Calculations on double perovskite Ca2AlTaO6(001) (outermost layer 2 O, subsurface AlTa, from the bulk band edges) with DFT-r2SCAN yield an ionization potential of 6.68 eV.
Calculations on Ca2BN2F(001) (Pnma) (outermost layer Ca, subsurface N, from the bulk band edges) with DFT-r2SCAN yield an ionization potential of 5.08 eV.
Calculations on tetragonal double perovskite Sr2CdWO6(001) (outermost layer half a layer of Sr, subsurface O, from the bulk band edges) with DFT-r2SCAN yield an ionization potential of 4.54 eV.
With DFT-r2SCAN, we obtain for a (101) slab of BaCe2FeS5 (barium cerium iron sulfide) (I4/mcm) (outermost layer half a layer of S, subsurface S, Ce and S, from the bulk band edges) an ionization potential of 4.68 eV.
Calculations on the (101) surface of Cd2SnSiAs4 (I-4) (ending in As over Cd, from the bulk band edges) with DFT-HSE06 yield an ionization potential of 5.17 eV.
Calculations on a (101) slab of Cu2InO4 (copper indium oxide) (I41/a) (outermost layer O, subsurface O and 3 Cu, from the bulk band edges) with DFT-HSE06 yield an ionization potential of 8.26 eV.
Calculations on K2Fe(SO4)F3(100) (Pbcn) (outermost layer K, subsurface F, from the bulk band edges) with r2SCAN+U yield an ionization potential of 6.12 eV.
With DFT-HSE06, we obtain for C28H28Br2Cd2N4O10(011) (P-1) (outermost layer H, subsurface H and H, from the bulk band edges) an ionization potential of 6.19 eV.
With DFT-HSE06, we obtain for ordered Cd0.5Zn0.5Se(110) (I-42d) (outermost layer Se, subsurface CdZn, from the bulk band edges) an ionization potential of 6.27 eV.
With r2SCAN+rVV10, we obtain for a (001) slab of Ga2AlSb3 (gallium aluminum antimonide) (I-4m2) (outermost layer half a layer of Ga, subsurface Sb and Ga, from the bulk band edges) an ionization potential of 4.57 eV.
Calculations on barium tetragermanate(10-11) (P321) (outermost layer half a layer of O, subsurface Ge2O3, from the bulk band edges) with DFT-HSE06 yield an ionization potential of 8.69 eV.
With DFT-HSE06, we obtain for copper diselenite(100) (C2/c) (outermost layer Se, subsurface 2 O, from the bulk band edges) an ionization potential of 6.91 eV.
With DFT-r2SCAN, we obtain for the (01-12) surface of SrAl2O(BO3)2 (R-3c) (ending in half a plane of O over half a plane of Sr, half a plane of O and B, from the bulk band edges) an ionization potential of 7.41 eV.
Calculations on a (100) slab of Ag3FeF8 (silver iron fluoride) (P1) (outermost layer 4 F, subsurface Ag2Fe, from the bulk band edges) with DFT-HSE06 yield an ionization potential of 9.08 eV.
Calculations on the (100) surface of SrZrGe2O7 (C2) (ending in GeO over O, from the bulk band edges) with DFT-r2SCAN yield an ionization potential of 8.05 eV.
Calculations on SCBO(001) (I-42m) (outermost layer half a layer of Sr, subsurface CuO, from the bulk band edges) with DFT-r2SCAN yield an ionization potential of 3.20 eV.